[DFT (r2SCAN)] Y2CoIr [Fm-3m, no. 225]: formation energy = -0.5 eV/atom
[DFT (r2SCAN)] TaNiP [Pnma, no. 62]: interband ε2 (3 eV) = 17, interband ε2 (5 eV) = 11
[DFT (r2SCAN)] ScHf3Zn8 [P3m1, no. 156]: volume = 16 Å³/atom
[r2SCAN+U] K4MnNp3O12 [Im-3m, no. 229]: electrons per atom (filled shells, K 3p) = 6.0, band centre from the valence band top (filled shells, K 3p) = -11.93 eV, electrons per atom (filled shells, Mn 3d) = 5.1, band centre from the valence band top (filled shells, Mn 3d) = -2.18 eV, electrons per atom (filled shells, Np 6d) = 1.7, band centre from the valence band top (filled shells, Np 6d) = -3.40 eV
[DFT (r2SCAN)] Ti4CrSi3 [I4/mcm, no. 140]: volume = 15 Å³/atom
[r2SCAN+rVV10 shifted to the HSE06 gap] YSb3Se6 [P21/m, no. 11]: refractive index at long wavelengths = 3.42, electronic permittivity = 11.7, refractive index at 589 nm = 4.09, birefringence at long wavelengths = 0.256, birefringence at 589 nm = 0.273, onset of direct absorption at 1 per μm = 1.47 eV
[r2SCAN+rVV10] CuSbSe3 [Cmc21, no. 36]: band centre from the Fermi level (filled shells, Se 4p) = -2.96 eV
[r2SCAN+rVV10] Li2Hf(BO3)2 [P-3, no. 147]: electron mass (in the ab plane) = 1.5 m_e, electron mass (along c) = 3.3 m_e
[r2SCAN+rVV10] Ba6Te3Se2S [C2/m]: shear modulus = 21.2 GPa, Young's modulus = 53.4 GPa, Poisson ratio = 0.26, density = 4.98 g/cm³, hydrostatic bulk modulus = 36.9 GPa, universal anisotropy index = 1.2
[r2SCAN+rVV10] CsPrCdTe3 [Cmcm, no. 63]: bulk over shear modulus = 1.62, longitudinal sound speed = 2.59 km/s, transverse sound speed = 1.51 km/s, mean sound speed = 1.68 km/s, Debye temperature = 147 K, minimum lattice thermal conductivity = 0.27 W/(m K)
[r2SCAN+U] CaMn2SbO4 [C2/c, no. 15]: sizes of spin moments (with spin-orbit coupling, Mn) = 4.11 μB
[r2SCAN shifted to the HSE06 gap + spin-orbit coupling] cubic lead magnesium tungstate: onset of direct absorption at 10 per μm = 4.14 eV, direct absorption at 589 nm = 0.00 per μm, efficiency of an ideal solar cell 0.5 μm thick by direct absorption = 0.7 %
[DFT (r2SCAN)] La2Ni2Sn [C2/c, no. 15]: nearest neighbours (Ni–Ni) = 2.45 Å, nearest neighbours (Ni–Sn) = 2.73 Å, nearest neighbours (La–Ni) = 3.00 Å
[r2SCAN+rVV10] Cs2GeSe2S [C2/m, no. 12]: mean Bader charge (Cs) = 0.81 e, mean Bader charge (Ge) = 1.19 e, mean Bader charge (Se) = -0.93 e, mean Bader charge (S) = -0.94 e
[DFT (r2SCAN)] Cu7Zn4Al [P-1, no. 2]: mean Bader charge (Cu) = -0.29 e, mean Bader charge (Zn) = 0.12 e, mean Bader charge (Al) = 1.51 e
[DFT (r2SCAN)] Pd7AgTe2 [I4/mmm, no. 139]: nearest neighbours (Pd–Te) = 2.65 Å, nearest neighbours (Pd–Ag) = 2.82 Å, nearest neighbours (Pd–Pd) = 2.82 Å
[DFT (r2SCAN)] half-Heusler MgNiSb: unscreened plasma energy of free electrons = 5.88 eV, lowest plasmon = 2.11 eV, width of clear window above plasmon = 0.00 eV, plasmonic quality −ε1/ε2 at 633 nm = 0.39, sunlight absorbed by an opaque piece = 45 %, daylight through a 10 nm film = 76 %
[DFT (r2SCAN)] Zr3Pt4Si4 [Immm, no. 71]: electrons per atom (filled shells, Zr 4d) = 3.1, band centre from the Fermi level (filled shells, Zr 4d) = -2.90 eV, electrons per atom (filled shells, Pt 5d) = 8.9, band centre from the Fermi level (filled shells, Pt 5d) = -4.68 eV, electrons per atom (filled shells, Si 3p) = 3.0, band centre from the Fermi level (filled shells, Si 3p) = -4.44 eV
[DFT (r2SCAN)] Sr2HfZrO6 [Fm-3m, no. 225]: highest NQR line (O) = 0.358 MHz
[DFT (r2SCAN)] Y3Co4Ge13 [Pm-3n, no. 223]: mean Bader charge (Y) = 1.68 e, mean Bader charge (Co) = -0.44 e, mean Bader charge (Ge) = -0.25 e
[DFT (r2SCAN)] Mg4CuZn2 [R-3m, no. 166]: reflectance (450 nm) = 77 %, reflectance (550 nm) = 79 %, reflectance (633 nm) = 73 %, reflectance (650 nm) = 71 %
[DFT (r2SCAN)] Zr2IrGa8 [P4/mmm, no. 123]: states at the Fermi level = 0.35 per eV per atom
[r2SCAN + spin-orbit coupling] NaHf2(AsO4)3 [R-3c]: valence spin splitting = 0.00 meV, valence spin splitting coefficient α = 0.00 eV Å, conduction spin splitting = 0.00 meV, conduction spin splitting coefficient α = 0.00 eV Å
[r2SCAN+rVV10] K3La2PuS6 [C2/m, no. 12]: mean Bader basin volume (K) = 21.3 Å³, mean Bader basin volume (La) = 21.4 Å³, mean Bader basin volume (Pu) = 21.0 Å³, mean Bader basin volume (S) = 34.8 Å³